First-principles data

We ran r2SCAN on HSE06 geometries on a C_{O} center in rutile tin dioxide (charge +3, spin 1/2, about C1 symmetry, nucleus: Sn with 5 O at 2.00 to 2.04 Å, 2.81 Å from the atom with the most spin) (remark: this charge is never the stable one; a lower, rearranged state exists; the isotropic part lacks core polarization) and found that its a_iso(¹¹⁹Sn) is -466 MHz and its ¹¹⁹Sn dipolar hyperfine coupling T (A∥ = a_iso + 2T) is -36.1 MHz.